DFT (r2SCAN) predicts that Sr2ErNbO6 in P21/c (temperature: 300) has a largest principal value of the r2SCAN BTE lattice thermal conductivity tensor at 300 K of 3.10 W/m·K, an isotropic average of the lattice thermal conductivity tensor at 300 K without isotopic disorder (phonon Boltzmann equation, r2SCAN meta-GGA) of 2.98 W/m·K, a r2SCAN BTE 4ph share of heat-carrying phonon scattering at T = 300 K of 11.0 %, a phonon mean-free-path at a normalised accumulated thermal conductivity of 0.5 at 300 K (Peierls–Boltzmann equation, r²SCAN) of 21.3 nm, a lattice thermal conductivity along the a axis at 300 K from the Boltzmann transport equation with r2SCAN of 2.93 W/m·K and a κL along b at 300 K (r2SCAN, phonon BTE) of 2.91 W/m·K.
DFT (r2SCAN) gives Y3SnSe2 in C2/c a ΔHf of -1.7 eV atom⁻¹.
r²SCAN+rVV10 predicts that the (001) surface of CaLaGa3OS6 in P21 has an E_surf of 0.8 J/m2.
DFT (r2SCAN) predicts that NbSi in Cmcm has a spread of SC gap Δ(k) over the FS, r2SCAN of 99 %, a clean-limit coherence length (r2SCAN) of 73 nm, a λL (clean limit, r2SCAN) of 49 nm, a twice the first moment of the Eliashberg function α²F(ω) in r2SCAN of 366 meV², an Allen-Dynes logarithmic average frequency ωln calculated with the r2SCAN functional of 12.9 meV and a Jd (clean limit) of 58.25 MA/cm².
DFT (r2SCAN) gives ZrAl2Si in I-4m2 a ΔHf of -0.5 eV atom⁻¹.
PBEsol, with the gap widened to HSE06's predicts that Ag2BeSnS4 in I-4 (carriers: electrons) has an ε∞ (scissor-corrected to the HSE06 gap) of 6.4 and an ε_static (Eg widened to the HSE06 value) of 9.5.
r²SCAN+U gives FeSbO4 in Cmmm a ΔHf of -1.7 eV atom⁻¹.
r²SCAN+rVV10 gives Sc3C2 in R-3m a net spin moment of 0.0 μ_B/atom.